Calculated properties

| Compound | System | Functional | Remark | Thermochemical threshold at 0 K [eV] |
|---|---|---|---|---|
| dissociative attachment of a free electron to an isolated MoO molecule to form Mo⁻ and O | - | B2GP-PLYP-D3(BJ)//ωB97X-D3(BJ) | not checked against measurements | 4.89 |
| dipolar dissociation (DD) channel e⁻ + PtOBr2 → Br⁻ + [PtOBr]⁺ + e⁻ (gas phase) | - | B2GP-PLYP-D3(BJ)//ωB97X-D3(BJ) | not checked against measurements; a ground state's spin is unsure | 8.72 |
| dipolar dissociation (DD) channel e⁻ + WF5Cl → F⁻ + [WF4Cl]⁺ + e⁻ (gas phase) | - | ωB97M-V//ωB97X-D3(BJ) | not checked against measurements | 10.19 |
| the gas-phase dissociative ionization e⁻ + PtF5 → PtF4⁺ + F + 2 e⁻ | - | r²SCAN-D4//ωB97X-D3(BJ) | not checked against measurements | 13.62 |
| gas-phase dissociative ionization e⁻ + SiCl(OMe)2 → Si(OMe)2 + Cl⁺ + 2 e⁻ | - | CCSD(T)//ωB97X-D3(BJ) | not checked against measurements | 15.57 |
| gas-phase electron-impact dissociative ionization TiF(NH3) + e⁻ → NH3⁺ + TiF + 2e⁻ | - | CCSD(T)//ωB97X-D3(BJ) | not checked against measurements; a ground state's spin is unsure | 11.08 |
| gas-phase dissociative electron attachment e⁻ + SiMe3(O2CH) → SiMe3⁻ + O2CH | - | r²SCAN-D4//ωB97X-D3(BJ) | not checked against measurements | 4.26 |
| the gas-phase dissociative ionization e⁻ + InBr3(C2H4) → InBr3 + C2H4⁺ + 2 e⁻ | - | B2GP-PLYP-D3(BJ)//ωB97X-D3(BJ) | not checked against measurements | 10.81 |
| the gas-phase dissociative electron attachment e⁻ + TaCl3(NEtMe) → TaCl2(NEtMe)⁻ + Cl | - | ωB97M-V//ωB97X-D3(BJ) | not checked against measurements; a ground state's spin is unsure | 3.80 |
| gas-phase dissociative electron attachment e⁻ + HfCp(NMe2) → HfCp⁻ + NMe2 | - | PBE0-D3(BJ)//ωB97X-D3(BJ) | not checked against measurements | 3.28 |
| gas-phase dissociative ionization e⁻ + ZrF(NMe2)2 → ZrF(NMe2)⁺ + NMe2 + 2 e⁻ | - | ωB97M-V//ωB97X-D3(BJ) | not checked against measurements | 10.07 |
| loss of O⁻ from MoO2Cl on gas-phase electron attachment to leave neutral MoOCl | - | B2GP-PLYP-D3(BJ)//ωB97X-D3(BJ) | not checked against measurements | 5.11 |
| the gas-phase dissociative electron attachment e⁻ + SiMeF → SiMe⁻ + F | - | CCSD(T)//ωB97X-D3(BJ) | not checked against measurements | 5.48 |
| gas-phase dissociative electron attachment e⁻ + GeCl2(OMe) → GeCl2⁻ + OCH3 | - | ωB97M-V//ωB97X-D3(BJ) | not checked against measurements | 0.16 |
| gas-phase dissociative ionization e⁻ + SiMe3(NHMe) → SiMe2(NHMe)⁺ + CH3 + 2 e⁻ | - | B2GP-PLYP-D3(BJ)//ωB97X-D3(BJ) | not checked against measurements | 9.25 |
| gas-phase dissociative electron attachment e⁻ + ZnEtBr → ZnBr⁻ + C2H5 | - | CCSD(T)//ωB97X-D3(BJ) | not checked against measurements | 0.79 |
| gas-phase dissociative ionization e⁻ + IrCp(CNMe) → Ir(CNMe)⁺ + Cp + 2 e⁻ | CNMe: methyl isocyanide | B2GP-PLYP-D3(BJ)//ωB97X-D3(BJ) | not checked against measurements; a ground state's spin is unsure | 10.68 |
| dissociative electron ionisation of isolated AlCl2(OCH2CF3) to AlCl(OCH2CF3)⁺ + Cl + 2e⁻ (cation rearranged) | - | PBE0-D3(BJ)//ωB97X-D3(BJ) | not checked against measurements | 11.71 |
| the gas-phase dissociative ionization e⁻ + SiMe3(iPr) → SiMe3⁺ + iPr + 2 e⁻ | - | r²SCAN-D4//ωB97X-D3(BJ) | not checked against measurements | 9.52 |
| ion-pair production in the gas phase (e + TaCl3(NH2) → TaCl3⁺ + NH2⁻ + e) | - | PBE0-D3(BJ)//ωB97X-D3(BJ) | not checked against measurements | 11.06 |
| dipolar dissociation (DD) channel e⁻ + HfCl3Br → Cl⁻ + [HfCl2Br]⁺ + e⁻ (gas phase) | - | PBE0-D3(BJ)//ωB97X-D3(BJ) | not checked against measurements | 9.34 |
| gas-phase ion-pair formation e⁻ + SiH3Et → SiH3⁻ + C2H5⁺ + e⁻ | - | ωB97M-V//ωB97X-D3(BJ) | not checked against measurements | 10.17 |
| gas-phase dissociative electron attachment e⁻ + iPr-fmd → CH3CHNCHNCH(CH3)2 + CH3⁻ | parent molecule: the neutral radical of the N,N'-diisopropylformamidinato ligand | r²SCAN-D4//ωB97X-D3(BJ) | not checked against measurements | 1.25 |
| gas-phase dissociative electron attachment e⁻ + SnF4(py) → SnF3(py)⁻ (as loosely held pieces) + F | py: pyridine | B2GP-PLYP-D3(BJ)//ωB97X-D3(BJ) | not checked against measurements | 1.17 |